## a shorted capacitor of polar (Pca21) ZrO2 (001) between Ni-ended NiSi2(001) electrodes, 8 cation planes thick, fluorite-type NiSi2 strained to fit the film, abrupt single-domain model, polarization counted from cubic fluorite, planes counted from the interface that the polarization points away from
r2SCAN+rVV10 results
remark: not checked against measurements; the electrode is strained by up to 5.8%
plane-resolved DOS at E = E_F in cation plane no. 1: 0.042 per eV per cation
plane-resolved DOS at E = E_F in cation plane no. 2: 0.0022 per eV per cation
plane-resolved DOS at E = E_F in cation plane no. 3: 0.00012 per eV per cation
plane-resolved DOS at E = E_F in cation plane no. 4: 1.2e-05 per eV per cation
plane-resolved DOS at E = E_F in cation plane no. 5: 2.2e-05 per eV per cation
plane-resolved DOS at E = E_F in cation plane no. 6: 0.00030 per eV per cation